PBEsol gives Pt₅Rh₃ (I4/mmm, No. 139) (+0.5% equibiaxial strain in (001)) a DOS within ~0.2 eV of EF of 1.754 states/eV per atom, an energy relative to the unstrained structure of 0.797 meV per atom and an average in-plane stress (σxx + σyy)/2 (tensile > 0) of 1.766 GPa.